Task: estimate the PBEsol ΔSCF on r2SCAN geometries result for the (Be$_{\mathrm{Al}}$–Zr$_{\mathrm{Al}}$) defect complex in AlN (charge 0, atom: Zr with 5 N at 2.01 to 2.75 Å, part of the defect) (remark: such values missed their lab check, which had only other elements).
Answer: Zr 3d BE shift referenced to the zirconium-on-aluminum defect with charge +1 -0.60 eV

Task: estimate the PBEsol ΔSCF on r2SCAN geometries result for the (Ga$_{\mathrm{Al}}$–Zr$_{\mathrm{Al}}$) defect complex in α-Al$_2$O$_3$ (charge -1, atom: Zr with 6 O at 2.05 to 2.18 Å and 1 Ga at 2.52 Å, part of the defect) (remark: such values missed their lab check, which had only other elements).
Answer: Zr 3d BE shift referenced to the zirconium-on-aluminum defect with charge +1 -3.09 eV

Task: estimate the HSE06 ΔSCF on r2SCAN geometries result for N on O's site next to Sr on Zr's site in monoclinic ZrO2 (P21/c) (charge -1, on the O site with 3 Zr at 2.05 to 2.16 Å, atom: Zr with 6 O at 1.97 to 2.42 Å and 1 N at 2.13 Å, 2.1 Å from the defect) (remark: such values missed their lab check, which had only other elements).
Answer: Zr 3d core-level binding energy shift from the defect-free crystal -0.64 eV

Task: estimate the HSE06 ΔSCF result for a Zr atom (bonded to 6 O at 2.06 to 2.33 Å and 1 Al at 3.19 Å; 2.3 Å from the defect's centre; 0.6 Å into the amorphous ZrO2 from the interface) at an O vacancy (charge 0; 0.9 Å into the amorphous Al2O3 from the interface) in a stack of a-ZrO$_2$ on a-Al$_2$O$_3$ (remark: atoms' shifts narrowly missed their lab check; one small model of the interface; includes a wider rearrangement of the stack).
Answer: Zr 3d core-level shift relative to the same atom in the defect-free structure -0.77 eV

Task: estimate the HSE06 ΔSCF result for a Zr atom (bonded to 5 O at 1.98 to 2.20 Å; 8.6 Å from the defect's centre; 0.7 Å into the amorphous SiO2 from the SiO2/ZrO2 interface nearest the channel's upper face) at interstitial H (charge +1; 0.9 Å into the Si from the Si/SiO2 interface at the channel's upper face) in a stack of ZrO$_2$/SiO$_2$/(001) Si heterostructure (remark: atoms' shifts narrowly missed their lab check; one small model of the interface; a final state kept from drawing electrons into an empty level; includes this model's interface dipole).
Answer: Zr 3d binding energy shift relative to the average inside the defect-free amorphous ZrO$_2$ 0.76 eV

Q: What does HSE06 ΔSCF on r2SCAN geometries give for the (F$_{\mathrm{O}}$–Sr$_{\mathrm{Hf}}$) defect complex in HfZrO$_4$ (Pc) (polar orthorhombic phase, Hf and Zr in alternate (001) planes, charge -1, on the O site with 2 Hf at 2.04 to 2.13 Å and 1 Zr at 2.17 Å, atom: Zr with 6 O at 2.03 to 2.32 Å and 1 F at 2.15 Å, 2.1 Å from the defect) (remark: such values missed their lab check, which had only other elements)?
A: The Zr 3d core-level binding energy shift from the defect-free crystal is 0.02 eV.

Q: What does PBEsol ΔSCF on HSE06 geometries give for a Zr atom (bonded to 7 O at 2.01 to 2.60 Å; 3.0 Å from the defect's centre; 0.8 Å into the amorphous ZrO2 from the interface) at an O vacancy (charge 0; 2.8 Å into the amorphous ZrO2 from the interface) in a stack of amorphous ZrO2 on amorphous SiO2 (remark: atoms' shifts narrowly missed their lab check; one small model of the interface; includes a wider rearrangement of the stack; atoms move off their sites)?
A: The Zr 3d binding energy shift relative to the average inside the defect-free amorphous ZrO$_2$ is -1.43 eV, the initial-state Zr 3d CLS vs. the mean line of the defect-free a-ZrO$_2$ interior is -0.69 eV and the core-hole screening part of the zirconium 3d XPS peak shift from the mean position inside the defect-free amorphous ZrO$_2$ layer is -0.74 eV.